NaSr2RuO6 (P21/c), neutral Sr-on-Na antisite, 40-atom cell / r²SCAN / net spin moment of the cell 5 μB / largest spin moment on one atom 0.801 μB
Ni₃CuAuZr (R3m, no. 160) / r²SCAN (remark: doubtful: the average over energy may be far from the value at the Fermi level itself, and can even change the other way) / density of states within about 0.4 eV of the Fermi level 0.531 states/eV per atom
NbW2S3Te3 (Cm) / r2SCAN+D3(BJ)-ATM / calculated band gap 0.00 eV
GeSi2C3 (Cm), neutral Ge-on-C antisite (site 1 of 3), 54-atom cell, from the pure elements / HSE06 / defect formation energy 1.93 eV
RhFeBaAs₂(100) surface (I4̄m2, no. 119), t_film = 4.0 Å / HSE12 (remark: doubtful) / density of states within about 0.2 eV of the Fermi level 0.112 states/eV per atom / spin polarisation near the Fermi level 9.86 %
Ag2Sn (I4/mmm), (100) surface, 3.6 Å film / r²SCAN / work function 4.21 eV
Ca4PdIn (C2/c) / HSE06 / density of states within about 0.4 eV of the Fermi level 0.517 states/eV per atom
PtRhLa₄Te₂ (P2/m, no. 10), neutral Rh(Te) center (site 1 of 2), 32-atom simulation cell / PBEsol / density of states within about 0.4 eV of the Fermi level 0.605 states/eV per atom
Al₄PtCo₂Ru (Cmmm, no. 65) / PBEsol+DMFT / largest lasting moment of a d shell in the paramagnet 0.221 μB / largest instantaneous moment of a d shell 1.348 μB
Tl₂KBr₃(010) surface (Immm, no. 71), t_film = 16.4 Å / r²SCAN / ionization energy 5.64 eV
CuPN₂ (Fdd2, no. 43) / PBEsol (remark: doubtful: it relaxed to a cell whose proportions differ from the given one's by over 8%) / calculated band gap 1.77 eV
Al₃W (Pmm2, no. 25), Mo(W) center, 1 out of 8 / PBEsol+DMFT / largest lasting moment of a d shell in the paramagnet 0.084 μB / largest instantaneous moment of a d shell 1.704 μB
NiBa₂F₆ (P3̄m1, no. 164) / HSE06 / shear modulus (Hill average) 32.73 GPa / Young's modulus (Hill average) 85.52 GPa / elastic constant C11 120.6 GPa / elastic constant C12 48.26 GPa / elastic constant C13 53.32 GPa / elastic constant C33 111.5 GPa
trirutile-type Ta₂NiO₆, As(Ni) center, 1 out of 4 / DSH / calculated widest gap near the Fermi level 3.057 eV / calculated gap between filled and empty levels 0.000 eV / net spin moment of the cell 5 μB / largest spin moment on one atom 1.850 μB
In₃La₄ (R3̄, no. 148) / HSEsol / density of states within about 0.4 eV of the Fermi level 0.778 states/eV per atom
tetragonal WSrO₄(101) surface, t_film = 14.8 Å / HISS / electron affinity 0.76 eV